Crystal, Symmetry, Case, Method, Remark, Highest-frequency Γ mode without LO–TO splitting [cm^-1]
AsSeCl, P63mc, -, rev-vdW-DF2, without LO-TO splitting, 285
La2SeO5, #39, at 2 gigapascals, GGA-PBEsol, without LO-TO splitting, 798
ordered SrMgAgSi1.5Ge0.5, #5, -, GGA-PBEsol, without LO-TO splitting, 409
FeCuB2, #44, -, HSE, "doubtful: a missing or small moment may come from starting with too little spin, or none; without LO-TO splitting", 865
AlBSb2, P-4m2, -, GGA-PBEsol, without LO-TO splitting, 535
Na2ThP2, P-3m1, +4.5% uniaxial strain along [0001], r²SCAN, without LO-TO splitting, 268
NiPtAl2, #225, -, EAM (force field), without LO-TO splitting, 258
ordered In0.625Al0.375N, #8, -, r²SCAN, without LO-TO splitting, 732